DFT results

At the PBE0-D3(BJ) level, the gas-phase reaction NiMe2(cod) → NiMe(cod) + Me (cod: 1,5-cyclooctadiene) shows a reactant Ni-C distance to the leaving group of 1.921 Å, a summed Wiberg-Mayer bond order to the departing ligand of 0.67, a relaxed force constant of the dissociating bond of 202 N/m, a q_Bader(LG), reactant (LG = leaving group) of -0.30 e and an electronic dissociation energy with fragments kept at their geometries in the reactant of 243 kJ mol⁻¹.